DFT results

When Cu3S2 (R32) is calculated with DFT-LDA, the intraband plasma frequency ωp (isotropic average) is 2.788 eV, the free-carrier plasma energy in the ab plane is 2.979 eV, the ωp ∥ c is 2.362 eV, the ρ0λ averaged over transport directions is 11.41 10⁻¹⁶ Ω m², the (ρλ)_ab is 9.978 10⁻¹⁶ Ω m² and the c-axis resistivity–mean free path product is 15.98 10⁻¹⁶ Ω m². We ran r²SCAN on CuSn2 (Fm-3m) and found that its intraband plasma frequency ωp (isotropic average) is 8.814 eV and its ρ0λ averaged over transport directions is 8.588 10⁻¹⁶ Ω m². When TiMo5 (P-3m1) is calculated with GGA-PBEsol, the intraband plasma frequency ωp (isotropic average) is 6.974 eV, the free-carrier plasma energy in the ab plane is 7.153 eV, the ωp ∥ c is 6.602 eV, the ρ0λ averaged over transport directions is 7.706 10⁻¹⁶ Ω m², the (ρλ)_ab is 7.507 10⁻¹⁶ Ω m² and the c-axis resistivity–mean free path product is 8.139 10⁻¹⁶ Ω m². When Al3Si (Pm-3m) is calculated with r²SCAN, the intraband plasma frequency ωp (isotropic average) is 12.19 eV and the ρ0λ averaged over transport directions is 5.049 10⁻¹⁶ Ω m². When La3AlO (Pm-3m) (cell parameters taken from La3SnO) is calculated with GGA-PBEsol, the intraband plasma frequency ωp (isotropic average) is 4.021 eV and the ρ0λ averaged over transport directions is 16.98 10⁻¹⁶ Ω m². We ran GGA-PBEsol on Ba3ZnO (Pm-3m) and found that its intraband plasma frequency ωp (isotropic average) is 3.686 eV, its ρ0λ averaged over transport directions is 16.05 10⁻¹⁶ Ω m², its polycrystalline Poisson's ratio ν (Hill average) is 0.313, its isotropic aggregate VP is 3.151 km s⁻¹, its aggregate shear-wave velocity VS is 1.642 km s⁻¹ and its Debye temperature ΘD from the average sound velocity is 174.2 K. We ran GGA-PBEsol on Ba2RhCu2 (R-3m) and found that its intraband plasma frequency ωp (isotropic average) is 2.954 eV, its free-carrier plasma energy in the ab plane is 2.726 eV, its ωp ∥ c is 3.363 eV, its ρ0λ averaged over transport directions is 22.18 10⁻¹⁶ Ω m², its (ρλ)_ab is 26.78 10⁻¹⁶ Ω m² and its c-axis resistivity–mean free path product is 16.52 10⁻¹⁶ Ω m². When CaSn2 (Fd-3m) is calculated with GGA-PBEsol, the intraband plasma frequency ωp (isotropic average) is 4.290 eV and the ρ0λ averaged over transport directions is 25.50 10⁻¹⁶ Ω m². We ran r²SCAN on SrLaAgSn (F-43m) (remark: doubtful) and found that its intraband plasma frequency ωp (isotropic average) is 1.898 eV and its ρ0λ averaged over transport directions is 61.52 10⁻¹⁶ Ω m². When BaGe2 (R-3m) is calculated with GGA-PBEsol (remark: doubtful: two programs disagree under PBEsol), the intraband plasma frequency ωp (isotropic average) is 1.832 eV, the free-carrier plasma energy in the ab plane is 1.591 eV, the ρ0λ averaged over transport directions is 70.20 10⁻¹⁶ Ω m² and the (ρλ)_ab is 86.08 10⁻¹⁶ Ω m². When La4O (Pm-3m) is calculated with r²SCAN, the intraband plasma frequency ωp (isotropic average) is 4.571 eV and the ρ0λ averaged over transport directions is 11.70 10⁻¹⁶ Ω m². We ran GGA-PBEsol on LaPt4Ag (F-43m) and found that its intraband plasma frequency ωp (isotropic average) is 4.740 eV, its ρ0λ averaged over transport directions is 10.62 10⁻¹⁶ Ω m², its polycrystalline Poisson's ratio ν (Hill average) is 0.323, its isotropic aggregate VP is 4.206 km s⁻¹, its aggregate shear-wave velocity VS is 2.153 km s⁻¹ and its Debye temperature ΘD from the average sound velocity is 273.5 K. We ran GGA-PBEsol on Y2Ag (I4/mcm) and found that its intraband plasma frequency ωp (isotropic average) is 2.529 eV, its free-carrier plasma energy in the ab plane is 2.190 eV, its ωp ∥ c is 3.097 eV, its ρ0λ averaged over transport directions is 14.04 10⁻¹⁶ Ω m², its (ρλ)_ab is 20.52 10⁻¹⁶ Ω m² and its c-axis resistivity–mean free path product is 8.604 10⁻¹⁶ Ω m². When Ca2Pd2Si (Immm) is calculated with r²SCAN, the intraband plasma frequency ωp (isotropic average) is 4.681 eV and the ρ0λ averaged over transport directions is 17.02 10⁻¹⁶ Ω m². When TiTaNbRu3 (P3m1) is calculated with GGA-PBEsol, the intraband plasma frequency ωp (isotropic average) is 4.364 eV, the free-carrier plasma energy in the ab plane is 4.107 eV, the ωp ∥ c is 4.838 eV, the ρ0λ averaged over transport directions is 8.349 10⁻¹⁶ Ω m², the (ρλ)_ab is 9.060 10⁻¹⁶ Ω m² and the c-axis resistivity–mean free path product is 7.216 10⁻¹⁶ Ω m². We ran GGA-PBEsol on MgSn3 (I4/mmm) and found that its intraband plasma frequency ωp (isotropic average) is 8.680 eV, its free-carrier plasma energy in the ab plane is 8.390 eV, its ωp ∥ c is 9.232 eV, its ρ0λ averaged over transport directions is 8.284 10⁻¹⁶ Ω m², its (ρλ)_ab is 8.965 10⁻¹⁶ Ω m² and its c-axis resistivity–mean free path product is 7.190 10⁻¹⁶ Ω m². When Ga2TeSe (R-3m) is calculated with r²SCAN (remark: doubtful: the differences between the cells may be largely numerical noise or rounding), the intraband plasma frequency ωp (isotropic average) is 7.354 eV and the ρ0λ averaged over transport directions is 10.17 10⁻¹⁶ Ω m². When HfAuZnIn (F-43m) is calculated with GGA-PBEsol, the intraband plasma frequency ωp (isotropic average) is 3.501 eV, the ρ0λ averaged over transport directions is 23.99 10⁻¹⁶ Ω m², the polycrystalline Poisson's ratio ν (Hill average) is 0.402, the isotropic aggregate VP is 3.524 km s⁻¹, the aggregate shear-wave velocity VS is 1.427 km s⁻¹ and the Debye temperature ΘD from the average sound velocity is 182.7 K. We ran GGA-PBEsol on ZrAuGe2 (P4/mmm) and found that its intraband plasma frequency ωp (isotropic average) is 6.038 eV, its free-carrier plasma energy in the ab plane is 6.017 eV, its ωp ∥ c is 6.078 eV, its ρ0λ averaged over transport directions is 11.95 10⁻¹⁶ Ω m², its (ρλ)_ab is 12.25 10⁻¹⁶ Ω m² and its c-axis resistivity–mean free path product is 11.39 10⁻¹⁶ Ω m². We ran r²SCAN on La3CuN (P4/mmm) and found that its intraband plasma frequency ωp (isotropic average) is 4.385 eV, its free-carrier plasma energy in the ab plane is 4.758 eV, its ωp ∥ c is 3.524 eV, its ρ0λ averaged over transport directions is 12.14 10⁻¹⁶ Ω m², its (ρλ)_ab is 10.41 10⁻¹⁶ Ω m² and its c-axis resistivity–mean free path product is 18.16 10⁻¹⁶ Ω m². When RhCu2Al3 (Cmmm) is calculated with GGA-PBEsol (remark: doubtful), the intraband plasma frequency ωp (isotropic average) is 5.474 eV. We ran r²SCAN on WPt2 (I4/mmm) and found that its intraband plasma frequency ωp (isotropic average) is 2.435 eV, its free-carrier plasma energy in the ab plane is 2.635 eV, its ωp ∥ c is 1.976 eV, its ρ0λ averaged over transport directions is 34.97 10⁻¹⁶ Ω m², its (ρλ)_ab is 31.71 10⁻¹⁶ Ω m² and its c-axis resistivity–mean free path product is 44.02 10⁻¹⁶ Ω m². When Cu4AlSn (F-43m) is calculated with r²SCAN, the intraband plasma frequency ωp (isotropic average) is 6.338 eV and the ρ0λ averaged over transport directions is 12.30 10⁻¹⁶ Ω m². We ran r²SCAN on RuO2 (P4_2/mnm) (+1.8% [110]/[001] shear strain) and found that its intraband plasma frequency ωp (isotropic average) is 3.422 eV, its ρ0λ averaged over transport directions is 13.85 10⁻¹⁶ Ω m², its strain energy is 1.286 meV per atom and its shearing stress is 2.203 GPa. In the lab, unstrained RuO2 (P42/mnm) shows a plasma energy of 5.22 eV (Drude term of Drude-Lorentz fit, bulk). When Ta2VCN2 (Cm) is calculated with r²SCAN (remark: doubtful), the intraband plasma frequency ωp (isotropic average) is 3.573 eV. We ran r²SCAN on SrNi2Cu3 (P6/mmm) and found that its intraband plasma frequency ωp (isotropic average) is 4.353 eV, its free-carrier plasma energy in the ab plane is 4.345 eV, its ωp ∥ c is 4.370 eV, its ρ0λ averaged over transport directions is 13.55 10⁻¹⁶ Ω m², its (ρλ)_ab is 13.25 10⁻¹⁶ Ω m² and its c-axis resistivity–mean free path product is 14.19 10⁻¹⁶ Ω m². When BaSn2 (P63/mmc) is calculated with GGA-PBEsol (remark: doubtful), the intraband plasma frequency ωp (isotropic average) is 2.234 eV and the ωp ∥ c is 1.968 eV. We ran r²SCAN on Ga3Sn (Pm-3m) and found that its intraband plasma frequency ωp (isotropic average) is 11.71 eV and its ρ0λ averaged over transport directions is 5.859 10⁻¹⁶ Ω m². We ran GGA-PBEsol on BaSi2 (P63mc) (remark: doubtful: two programs disagree under PBEsol) and found that its intraband plasma frequency ωp (isotropic average) is 1.905 eV. We ran r²SCAN on Zr4SeS (P-6m2) and found that its intraband plasma frequency ωp (isotropic average) is 2.273 eV, its free-carrier plasma energy in the ab plane is 2.307 eV, its ωp ∥ c is 2.205 eV, its ρ0λ averaged over transport directions is 33.97 10⁻¹⁶ Ω m², its (ρλ)_ab is 31.80 10⁻¹⁶ Ω m² and its c-axis resistivity–mean free path product is 39.36 10⁻¹⁶ Ω m². When Si2CGe (P3m1) (under biaxial strain of +1.6% in the (0001) plane) is calculated with GGA-PBEsol (remark: doubtful), the intraband plasma frequency ωp (isotropic average) is 3.356 eV and the free-carrier plasma energy in the ab plane is 3.864 eV. We ran r²SCAN on BaZn2As2 (P4/mmm) and found that its intraband plasma frequency ωp (isotropic average) is 4.544 eV, its free-carrier plasma energy in the ab plane is 3.054 eV, its ωp ∥ c is 6.579 eV, its ρ0λ averaged over transport directions is 21.74 10⁻¹⁶ Ω m², its (ρλ)_ab is 37.19 10⁻¹⁶ Ω m² and its c-axis resistivity–mean free path product is 11.88 10⁻¹⁶ Ω m².